Computed values

Within rev-vdW-DF2//r2SCAN+rVV10, a neutral C atom on N's site in −3.0% biaxially strained clean GaN(10-10) (1.24 nm² cell) (remark: r2SCAN+rVV10 missed its lab check) is found to have a segregation energy, 6th atomic layer → first (top) atomic layer (negative = favourable) of -0.34 eV, a segregation energy, 6th atomic layer → 2nd atomic layer (negative = favourable) of -0.46 eV, an energy change on moving the atom from the sixth layer to the third layer of -0.02 eV and a segregation energy from layer 6 to layer 4, negative if favorable of -0.09 eV.